First-principles data

Hf2SSe2Te (P3m1), neutral S-on-Se antisite (site 1 of 2), 24-atom cell, from the pure elements / LDA (remark: doubtful: it includes the strain energy of another functional's geometry) / formation energy: -0.45 eV